{"compound": "Sn2GeSi11", "space_group": "Cm", "system": "V_Si^{0} center (site 3 of 11), 42-site supercell, all Δμ = 0 relative to the elemental phases", "method": "MACE-MPA-0 (machine-learned potential)", "formation energy [eV]": 1.33}
{"compound": "Li4CdP2", "space_group": "R-3m", "system": "Li_Cd^{0} center, 28-site supercell, all Δμ = 0 relative to the elemental phases", "method": "SCAN", "remark": "doubtful: it includes the strain energy of another functional's geometry", "formation energy [eV]": 0.29}
{"compound": "Mg2Sc2Au3Zn", "space_group": "P-4m2", "system": "Au_Zn^{0} center, 32-site supercell, all Δμ = 0 relative to the elemental phases", "method": "BEEF-vdW", "remark": "doubtful: it includes the strain energy of another functional's geometry", "formation energy [eV]": -0.71}
{"compound": "V2Pd", "space_group": "Fd-3m", "system": "neutral V-on-Pd antisite, 24-atom cell, V-rich", "method": "SevenNet-0 (machine-learned potential)", "formation energy [eV]": 0.25}
{"compound": "Ga2SeS", "space_group": "Cm", "system": "V_Ga^{0} center (site 6 of 6), 36-site supercell, all Δμ = 0 relative to the elemental phases", "method": "r2SCAN+D3(BJ)", "formation energy [eV]": 2.85}
{"compound": "Na2LiTlCl6", "space_group": "R3", "system": "V_Tl^{0} center, 40-site supercell, all Δμ = 0 relative to the elemental phases", "method": "MACE-MPA-0 (machine-learned potential)", "formation energy [eV]": 5.01}
{"compound": "GeSi13", "space_group": "P1", "system": "Ge_Si^{0} center (site 7 of 7), 42-atom host supercell, Ge-rich regime", "method": "vdW-DF3-opt1", "remark": "doubtful: it includes the strain energy of another functional's geometry", "formation energy [eV]": 0.04}
{"compound": "NaBa3IrO6", "space_group": "R-3c", "system": "V_Na^{0} center, 44-site supercell, all Δμ = 0 relative to the elemental phases", "method": "r²SCAN", "formation energy [eV]": 2.59}